1. monoclinic ZrO2 (P21/c), Ag on Zr's site: DD-RSH-CAM zero phonon line (hole capture at charge -3) 3.27 eV, relaxation energy (hole capture at charge -3) 1.20 eV, mean phonon energy (hole capture at charge -3) 59 meV, lower bound on the Huang Rhys factor (hole capture at charge -3) 20.3, classical barrier to nonradiative capture (hole capture at charge -3) 0.89 eV, emission peak if radiative (hole capture at charge -3) 2.07 eV